Simulation summary

- PdPt2 in P63/mmc: linear response in PBEsol electron-phonon coupling constant λ 0.45
- PaN2 in Fm-3m: linear response in PBEsol electron-phonon coupling constant λ 0.44